First-principles data

DFT (PBEsol) predicts that monoclinic Bi$_2$Ag$_2$Ba$_2$Se$_5$S in Pm, no. 6 (remark: doubtful) has a hole effective mass (harmonic mean over directions) of 1.164 m_e.
DFT (PBEsol) gives rhombohedral BaAsH in R3m, no. 160 a hole effective mass (harmonic mean over directions) of 0.258 m_e, an isotropic shear modulus μ (Hill approximation) of 17.70 GPa, an isotropic Young's modulus in the Voigt–Reuss–Hill (VRH) scheme of 44.95 GPa, an elastic modulus C$_{11}$ of 61.24 GPa and an elastic modulus C$_{12}$ of 21.64 GPa.
r2SCAN+D3(BJ) gives orthorhombic AuLaSe$_2$ in Pnnm, no. 58 (remark: doubtful) a hole effective mass (harmonic mean over directions) of 0.723 m_e.
r2SCAN meta-GGA predicts that tetragonal TiZnAgCuS$_4$ in I$\bar{4}$, no. 82 has a hole effective mass (harmonic mean over directions) of 1.924 m_e.
BLYP gives monoclinic Zn$_3$BeTe$_2$S$_2$ in C2, no. 5 a hole effective mass (harmonic mean over directions) of 0.348 m_e.
r2SCAN meta-GGA gives triclinic CdKSbBr$_5$Cl in P1, no. 1 (remark: doubtful) a hole effective mass (harmonic mean over directions) of 3.345 m_e.
r2SCAN+rVV10+SOC predicts that triclinic AlInCu$_2$SeS$_3$ in P1, no. 1 has a hole effective mass (harmonic mean over directions) of 0.541 m_e.
mBJ gives KLi5F6 in C2/m (remark: doubtful) a hole effective mass (harmonic mean over directions) of 6.589 m_e.
optB88-vdW gives Ca4CdTe5 in I4/mmm a hole effective mass (harmonic mean over directions) of 0.399 m_e.
AM05 predicts that Ca3Ga2O6 in I4/mmm has a hole effective mass (harmonic mean over directions) of 1.046 m_e.
PBEsol+U predicts that Al2VAsO8 in F-43m has a hole effective mass (harmonic mean over directions) of 1.580 m_e.
r2SCAN meta-GGA predicts that monoclinic InSc$_2$Cu$_3$O$_6$ in C2/m, no. 12 (remark: doubtful: two programs disagree under PBEsol) has a hole effective mass (harmonic mean over directions) of 2.588 m_e.